Computed values

a 3-atom Cu cluster on α-cristobalite SiO2(101) with 4.9 single silanols per nm² (lowest form found, unreacted with the surface) was studied in GGA-PBEsol (remark: the same calculation in r2SCAN+rVV10 missed its lab check; may include a change of the surface itself; the intact adatom is only metastable), where its binding energy per atom against isolated adatoms (positive if bound) equals 1.22 eV and its energy to detach one atom as an isolated adatom equals 1.22 eV.